Simulation summary

1. tetragonal Ti2GeO6 (P4_2/mnm), (001)-oriented surface, film 17.6 angstroms in thickness: HISS calculated band gap 3.8 eV
2. rhombohedral Mn3PtS8 (R-3m): r²SCAN+rVV10 lattice constant a 6.781 Å, lattice constant c 17.16 Å, density 4.492 g/cm³, mean distance to the nearest neighbour 2.348 Å, mean spacing of the layers 5.721 Å
3. Cs2HgSnTe4 (I-42m), (100) surface, 4.5 Å film: PET-OMat-S (machine-learned potential) surface energy 0.1 J/m²
4. rhombohedral La2ZnCrO6 (R-3), (11-20)-oriented surface, film 8.3 angstroms in thickness: r2SCAN magnetic moment 0.2 μB per atom